Computed values

CuF3 (space group P6322), -1% biaxial strain in the (10-10) plane by BLYP+D3(BJ) -> lowest Γ-point phonon frequency excluding acoustic modes (imaginary reported as negative) 155.0 cm^-1
Pb7S5SeTe (space group R3m) by r²SCAN -> V/N 28 Å³/atom
Li2ZnSiS4 (space group I-42m) by r²SCAN -> enthalpy of formation -1.2 eV per atom
Mg2TiGeSe6 (space group R3) by PBEsol -> bulk modulus 63 GPa
In4NAs3 (space group P3m1), at 3 GPa by GFN1-xTB (tight binding) -> lowest Γ-point phonon frequency excluding acoustic modes (imaginary reported as negative) -30.75 cm^-1
Ga4As3Bi (space group P-43m) by HSE06 -> calculated minimum vertical band gap 0.284 eV
Si4C3Ge (space group Pmm2), +1% biaxial strain in the (001) plane by PBEsol -> V/N 12 Å³/atom
β-Al2TiO5 (space group Cmcm), +2.4% uniaxial strain along [010], other dimensions held by r²SCAN (remark: without LO-TO splitting) -> highest phonon wavenumber at q = 0 (without LO–TO splitting) 864 cm^-1